Calculated properties

| compound | case | method | result |
|---|---|---|---|
| bare anatase TiO2(101) | recoil ejection of O from the surface, kick 25° from the outward normal at a random open azimuth to the O atom, which has 2 O-Ti bonds to the surface and is outermost, 1.16 nm² cell at 0 K, one trajectory after a recoil of 9.531 eV | r²SCAN molecular dynamics | rise of the O (at 6.16 fs) 0.56 Å; rise of the O (at 12.83 fs) 1.03 Å; rise of the O (at 23.12 fs) 1.56 Å; rise of the O (at 34.39 fs) 2.01 Å; rise of the O (at 51.13 fs) 2.51 Å |
| Ru(0001), with a quarter layer of O in hcp hollows (2×2) | recoil ejection of O from the surface, kick 25° from the outward normal at a random open azimuth to the O atom, which has 3 O-Ru bonds to the surface and is outermost, 1.01 nm² cell at 0 K, one trajectory after a recoil of 7.612 eV | r²SCAN molecular dynamics | rise of the O (at 6.8 fs) 0.56 Å; rise of the O (at 13.69 fs) 1.02 Å; rise of the O (at 25.16 fs) 1.56 Å; rise of the O (at 38.81 fs) 2.02 Å; rise of the O (at 59.79 fs) 2.54 Å |